formula  symmetry  method  net moment [μB/atom]
BiYO2Te  I4mm, No. 107  r2SCAN  0.0
chalcopyrite MgGeAs2  -  r²SCAN+rVV10  0.0
TaYC2  R-3m, No. 166  PBEsol  0.0
RhCuRb2Br6  R-3, No. 148  r²SCAN+rVV10  0.0
Pt4Sr4SiP3  R3, No. 146  r2SCAN  0.0
Al2OsRu  Fm-3m, No. 225  PBEsol  0.0
Cs3SbBr6  Fm-3m  PBE  0.0
RbY2CuS4  Cmcm  r²SCAN+rVV10  0.0